Calculated properties

## hexagonal Ru (P6₃/mmc), pair of nitrogen and oxygen interstitials, supercell size: 96 sites
r2SCAN meta-GGA results
N–O separation in the most stable configuration found: 4.14 Å

## saddle point on the gas-phase oxygen-transfer path from Pt(PF₃)₃ + N₂O to PtO(PF₃)₃ + N₂, step 1 of 2 on the triplet surface
ωB97X-D3(BJ) results
nitrogen–oxygen distance for the bond that the reaction cleaves: 1.23 Å
Mayer bond order (MBO) of the N–O bond cleaved during the reaction: 1.41
Pt–O separation for the bond created by the reaction: 2.57 Å
Mayer bond order for the platinum–oxygen bond established in the course of the reaction: 0.16

## transition state of the gas-phase oxygen transfer Rh(acac)(cod) + N2O → RhO(acac)(cod) + N2, triplet path; acac: acetylacetonate, cod: 1,5-cyclooctadiene
ωB97X-D3(BJ) results
d(N–O) of the breaking bond: 1.53 Å
bond order (Mayer) of the N–O bond undergoing cleavage: 0.70
Rh-O distance (forming bond): 2.15 Å
MBO of the forming Rh–O bond: 0.69